monoclinic barium triselenide (BaSe<sub>3</sub>) (C2/m, monoclinic); optB86b-vdW (remark: doubtful); energy relative to the P-421m structure 71.86 meV/atom